LDA predicts that GaAgCs2Cl6 (Fm-3m) (remark: doubtful: it includes the strain energy of another functional's geometry) has a formation energy per atom of -1.58 eV atom⁻¹.

HSE06+D3(BJ) predicts that a neutral Se vacancy (site 2 of 5) in ZrTi4Se10 (P-3m1) (45-atom cell) has a DOS within ~0.4 eV of EF of 0.277 states/eV per atom.

PBEsol gives Cs2SrZn2Se4 (C2/m) a bulk modulus of 26 GPa.

r2SCAN gives Heusler SnCuRh2 (110) (Fm-3m) (film thickness 4.3 Å) a mean NN distance of 2.608 Å, a film thickness t from the outermost nuclear positions of 2.577 Å and a closest atom–atom distance of 2.585 Å.

GFN1-xTB (tight binding) gives B4P3N (Imm2) an electron effective mass m* of 0.44 m0.

r2SCAN gives Hf3Ba2O8 (C2/m) a formation energy per atom of -3.69 eV atom⁻¹.

r2SCAN gives a two-dimensional crystal of RhMnCl6 (C2) (2-layer-thick film) a maximum spin magnetic moment on a single atom of 3.849 μ_B.

r2SCAN predicts that the (110) surface of HfAg4Zn5 (P4/mmm) (6.5 Å film) has a mean NN distance of 2.716 Å, a film thickness t from the outermost nuclear positions of 4.606 Å and a closest atom–atom distance of 2.673 Å.

r2SCAN gives Mn5Nb4Zr (110) (P4/mmm) (film thickness 6.5 Å) (remark: doubtful) a γ_surf of 1.98 J m-2.

LDA predicts that ordered Cs1.5Rb0.5KSb (P3m1) (remark: doubtful: the gap is so narrow that the bands may be inverted) has an electron effective mass m* of 0.13 m0.

GLLB-SC predicts that ordered Sn1.5Si1.5N4 (Imm2) has a direction-averaged hole mass mh (harmonic mean) of 0.850 m0.

TASK predicts that Te substituting for Br (next to 2 Mg and 1 Ni) in Mg2NiBr6 (C2/m) (1 in 18) has a total magnetization of the cell of 4.999 μ_B and a maximum spin magnetic moment on a single atom of 1.568 μ_B.

WC gives Sc6MoAs2 (P-62m) a DOS within ~0.2 eV of EF of 0.727 states/eV per atom.

LDA predicts that substitutional Mg on the In site in ordered In0.25Ga0.25Al0.5N (P-42c) (substituted fraction x = 1/4) (remark: doubtful: the moment doesn't fit the electron count, so bands are partly filled on this k-mesh) has a total magnetization of the cell of 0.873 μ_B and a maximum spin magnetic moment on a single atom of 0.190 μ_B.

r2SCAN predicts that Ni2MnSr3O9 (P-3m1) has a formation energy per atom of -2.02 eV atom⁻¹.

HSE12s gives AlIrBa2 (R3m) a DOS within ~0.4 eV of EF of 0.817 states/eV per atom.

HSE06 gives a neutral Te vacancy (site 2 of 2) in Ge3SSeTe (P1) (36-atom cell, from the pure elements) a defect formation energy of 1.33 eV.

PBEsol gives a film with its surfaces parallel to the (110) planes of Ag4Au (~9 Å slab cut parallel to the {210} planes of the cubic parent structure) a DOS within ~0.2 eV of EF of 0.314 states/eV per atom.

HSE06 gives a neutral vacant Si site in Fe3Ca3Si2SbO14 (P321) (simulation box of 46 atoms) (remark: not the ground state; doubtful) a theoretical widest DOS gap near the Fermi level EF of 1.680 eV, a theoretical occupied-unoccupied gap of 1.680 eV, a total magnetization of the cell of 26 μ_B and a maximum spin magnetic moment on a single atom of 4.180 μ_B.

vdW-DF2 gives Hf substituting for Sr (11-fold site) in Sr6PtBi2 (P-62m) (1 in 18) (remark: doubtful: it includes the strain energy of another functional's geometry) an energy of substitution of 2.80 eV.

HSE06 gives orthorhombic caesium permanganate a theoretical smallest valence-to-conduction band gap at the same k-point of 3.732 eV.

r2SCAN predicts that a (110) film of Au2Al (about 8 Å thick) has a DOS within ~0.2 eV of EF of 0.332 states/eV per atom.

r2SCAN+D3(BJ) predicts that neutral interstitial S in TaSnTiS6 (Cm) (simulation box of 27 atoms) has a DOS within ~0.4 eV of EF of 0.353 states/eV per atom.

HSE06 gives substitutional Se on the Te site in HgK2Te2 (Ibam) (substituted fraction x = 1/12) an energy of substitution of -0.13 eV.